Simulation summary

Task: estimate the r2SCAN with spin-orbit coupling result for Si5H3Cl (space group P3, trigonal).
Answer: r²SCAN conduction-band-edge Rashba constant 0.00 eV Å and valence-band-edge valley splitting calculated with r²SCAN 0.000 meV

Task: estimate the r2SCAN result for Al2ZnAs4 (space group C2/c, monoclinic).
Answer: ΔEf -0.41 eV per atom

Task: estimate the a sum over the Fermi surface (r2SCAN on LDA's structure, without spin-orbit coupling) result for MgSrSi (space group P4/nmm, tetragonal).
Answer: current spin polarisation (positive for majority spin) 0.0 %

Q: What does r2SCAN+rVV10 give for SnPbAg2Te3 (space group Pnma, orthorhombic)?
A: The ΔEf is -0.17 eV per atom.

Q: What does a learned potential, quasi-harmonic to first order, on a structure that the potential relaxed and DFT didn't give for GaPd2 (space group Pnma, orthorhombic)?
A: The MLIP-predicted c-axis CTE at 300 K is 12.4 10⁻⁶/K.

Task: estimate the HSE06 result for lanthanum tantalate (space group Cmc21, orthorhombic).
Answer: calculated smallest valence-to-conduction band separation at the same k-point 5.03 eV

Task: estimate the r2SCAN result for ReBi2LuO8 (space group C2, monoclinic).
Answer: V/N 21.2 Å^3/atom

Task: estimate the the Bethe-Salpeter equation (on r2SCAN's bands, from G0W0's gap) result for clinopyroxene zinc metasilicate.
Answer: calculated lowest dipole-allowed excitonic transition energy (using the G_0W_0 gap) 6.59 eV